Computed values

## zinc-blende YN, neutral nitrogen-site vacancy, supercell of 32 atoms, under yttrium-rich conditions
SevenNet-0 (machine-learned potential) results
E_f: 0.3 eV